{"formula": "C12H8Br2CoN4", "sg": "P-1", "xc": "hybrid DFT (HSE06)", "calculated direct band gap [eV]": 3.22}
{"formula": "LiAg(BF₄)₂", "sg": "P3̄m1", "xc": "hybrid DFT (HSE06)", "calculated direct band gap [eV]": 6.28, "calculated band-gap energy (incl. SOC) [eV]": 6.14, "calculated lowest direct bandgap including spin-orbit interaction [eV]": 6.14}
{"formula": "ScAlSe₃", "sg": "Ama2", "xc": "GW (G₀W₀@r2SCAN)", "calculated direct band gap [eV]": 3.10, "quasiparticle residue at the top of the valence band": 0.77, "Z(CBM)": 0.74, "calculated band-gap energy (incl. SOC) [eV]": 3.04, "calculated lowest direct bandgap including spin-orbit interaction [eV]": 3.04}
{"formula": "LaNiF5", "sg": "C2/c", "xc": "hybrid DFT (HSE06)", "calculated direct band gap [eV]": 6.39}
{"formula": "NaLuP₂S₆", "sg": "P1̄", "xc": "hybrid DFT (HSE06)", "calculated direct band gap [eV]": 3.59, "calculated band-gap energy (incl. SOC) [eV]": 3.56}
{"formula": "Al₂SnO₄", "sg": "Ama2", "xc": "hybrid DFT (HSE06)", "calculated direct band gap [eV]": 4.73, "calculated band-gap energy (incl. SOC) [eV]": 4.66, "calculated lowest direct bandgap including spin-orbit interaction [eV]": 4.72}
{"formula": "P₂H", "sg": "C2/m", "xc": "hybrid DFT (HSE06)", "calculated direct band gap [eV]": 2.50, "calculated band-gap energy (incl. SOC) [eV]": 2.33}
{"formula": "Fr₂KScI₆", "sg": "Fm3̄m", "xc": "hybrid DFT (HSE06)", "calculated direct band gap [eV]": 3.55, "calculated band-gap energy (incl. SOC) [eV]": 3.33, "calculated lowest direct bandgap including spin-orbit interaction [eV]": 3.36}
{"formula": "cesium hexafluoroaluminate (Cs₃AlF₆)", "sg": "R3̄", "xc": "hybrid DFT (HSE06)", "calculated direct band gap [eV]": 8.62, "calculated band-gap energy (incl. SOC) [eV]": 8.56}
{"formula": "BaPuO3", "sg": "Pm-3m", "xc": "r2SCAN+U", "calculated direct band gap [eV]": 1.89, "calculated band-gap energy (incl. SOC) [eV]": 1.55}
{"formula": "Ca2NpO5", "sg": "Cmcm", "xc": "hybrid DFT (HSE06)", "calculated direct band gap [eV]": 3.99}
{"formula": "Li₂Pb₃NpSe₆", "sg": "C2/m", "xc": "r2SCAN+rVV10", "calculated direct band gap [eV]": 1.02, "calculated band-gap energy (incl. SOC) [eV]": 0.81}